Computed values

r2SCAN run on beta-potassium silanide(210) slab (space group Pnma) finished: surface energy = 0.14 J/m2
r2SCAN run on Cr3NbS8 (space group R-3m), (11-23) surface finished: surface energy = 0.35 J/m2
r2SCAN+rVV10 run on HfMoP (space group P-62m), (20-21) surface finished: surface energy = 2.75 J/m2
r2SCAN+rVV10 run on RbInBr2(21-34) slab (space group R-3m) finished: surface energy = 0.18 J/m2
r2SCAN+U run on Fe2Ti2O7(010) slab (space group C2/m) finished: surface energy = 1.00 J/m2
r2SCAN run on rock-salt manganese mononitride(110) slab finished: surface energy = 1.43 J/m2
r2SCAN+rVV10 run on cesium magnesium iodide (CsMgI3) (space group P6_3/mmc), (10-10)-oriented surface finished: surface energy = 0.16 J/m2
r2SCAN run on nickeline (nickel arsenide), (11-22)-oriented surface, no spin finished: surface energy = 0.95 J/m2
r2SCAN run on ZrMoO5(130) slab (space group C2/c) finished: surface energy = 0.57 J/m2
r2SCAN run on silica (SiO2) (space group C2/m), (20-1)-oriented surface (remark: may be polar) finished: surface energy = 1.77 J/m2 [experiment: SiO2 (amorphous): mean surface energy 0.26 J/m² (siloxane (Si-O-Si) surface)]
r2SCAN run on face-centered cubic cobalt(111) slab finished: surface energy = 2.41 J/m2 [experiment: Co (Fm-3m): mean surface energy 2.282 J/m² (high temperature, near melting point)]
r2SCAN run on Fe2Ir (space group I4/mmm), (105) surface finished: surface energy = 2.66 J/m2
r2SCAN+rVV10 run on CuZnTe2(211) slab (space group I-42d) finished: surface energy = 0.52 J/m2
r2SCAN run on orthorhombic iron disulfide(101) slab, no spin finished: surface energy = 0.99 J/m2
r2SCAN run on Sr2CoN2(110) slab (space group I4/mmm) finished: surface energy = 0.62 J/m2
r2SCAN run on CuGe2P3(101) slab (space group Cc) finished: surface energy = 0.89 J/m2
r2SCAN run on Sc4PdZn3(110) slab (space group P4/mmm) finished: surface energy = 1.41 J/m2
r2SCAN run on Fe5Si2B(110) slab (space group I4/mcm) finished: surface energy = 2.19 J/m2
r2SCAN run on X2-Lu2SiO5 (space group C2/c), (20-1) surface finished: surface energy = 1.19 J/m2
r2SCAN run on CaSc4O6 (space group Cmcm), (013) surface finished: surface energy = 1.16 J/m2
r2SCAN+rVV10 run on Sc2SiSe(100) slab (space group I4_1/amd) finished: surface energy = 0.89 J/m2
r2SCAN run on spinel CdAl2O4 (space group Fd-3m), (100) surface (remark: may be polar) finished: surface energy = 1.84 J/m2
r2SCAN run on YCo3GeB (space group P6/mmm), (20-21) surface finished: surface energy = 2.14 J/m2
r2SCAN run on Rb2KScF6 (space group I4/m), (101) surface (remark: perhaps lowered by a distortion) finished: surface energy = 0.37 J/m2
r2SCAN run on CaF2-type uranium dinitride(111) slab finished: surface energy = 1.20 J/m2
r2SCAN run on Ba8HfTi7O24 (space group I4mm), (211) surface finished: surface energy = 1.34 J/m2
r2SCAN run on DyMn6GaGe5(10-11) slab (space group P-6m2) finished: surface energy = 1.26 J/m2
r2SCAN run on half-Heusler MnCoSb(110) slab finished: surface energy = 1.40 J/m2
r2SCAN run on Y2FeCo2(013) slab (space group Immm) finished: surface energy = 1.36 J/m2
r2SCAN run on antifluorite rubidium oxide(331) slab finished: surface energy = 0.25 J/m2
r2SCAN run on BaGdCuO2(BO3) (space group P4bm), (100)-oriented surface finished: surface energy = 1.10 J/m2
r2SCAN+rVV10 run on orthorhombic hydrogen chloride(221) slab finished: surface energy = 0.14 J/m2